* rhombohedral PtTe [No. 166]: r2SCAN+rVV10 states at the Fermi level 0.44 per eV per atom
* tetragonal Pt4Ca2Ge3As [No. 115]: DFT-r2SCAN states at the Fermi level 0.41 per eV per atom
* hexagonal GaVTaC [No. 187]: DFT-r2SCAN states at the Fermi level 0.37 per eV per atom
* tetragonal PtVNb14 [No. 123]: DFT-r2SCAN states at the Fermi level 0.89 per eV per atom
* orthorhombic Ga4Rh2LaSr [No. 38]: DFT-r2SCAN states at the Fermi level 0.46 per eV per atom
* monoclinic ZnAu4Y2 [No. 12]: DFT-r2SCAN states at the Fermi level 0.41 per eV per atom
* PtBi2Te [Pnma]: r2SCAN+rVV10 states at the Fermi level 0.25 per eV per atom
* Y3AuC [Pnma]: DFT-r2SCAN states at the Fermi level 0.75 per eV per atom
* monoclinic RhNiY3 [No. 11]: DFT-r2SCAN states at the Fermi level 0.70 per eV per atom
* tetragonal Ti2PuBaO6 [No. 123]: r2SCAN+U states at the Fermi level 0.34 per eV per atom
* tetragonal SnAg15Mg4 [No. 123]: DFT-r2SCAN states at the Fermi level 0.32 per eV per atom
* TaZn2In [P4/mmm]: DFT-r2SCAN states at the Fermi level 0.21 per eV per atom